compound; case; functional; remark; d_Ir-H [Å]; min. Ir-Ir bond distance [Å]; max. Ir-Ir bond distance [Å]
adsorbate-free Ir (111) facet; "surface Ir atom (bonded to H and 9 Ir; level with the adsorbate-free surface's top heavy atom; one of 6 alike) beside reacted RuCp2 (split into C10H8Ru (on Ir) and 2 × H (on Ir)), coverage 0.98 per nm²"; r2SCAN+rVV10; other products may be lower; 1.89; 2.64; 2.77